formula, symmetry, functional, Im ε_inter at ħω = 3 eV, Im ε_inter at ħω = 5 eV
La2Pt3Zn2, Cmcm, r2SCAN, 15, 6.8